DFT results

C10H14CoN4O8 (space group P-1, no. 2) by r²SCAN+rVV10 -> calculated least direct gap 1.40 eV
CuScTe2 (space group P2/m) by hybrid DFT (HSE06) -> calculated least direct gap 0.94 eV, calculated band gap with spin-orbit coupling 0.17 eV, calculated least direct gap with spin-orbit coupling 0.66 eV
Ra3MnO5 (space group I4/mcm, no. 140) by hybrid DFT (HSE06) -> calculated least direct gap 2.72 eV, calculated band gap with spin-orbit coupling 2.67 eV
Cu2ZrTeSeS (space group C2/m, no. 12) by hybrid DFT (HSE06) -> calculated least direct gap 0.86 eV, calculated band gap with spin-orbit coupling 0.72 eV, calculated least direct gap with spin-orbit coupling 0.86 eV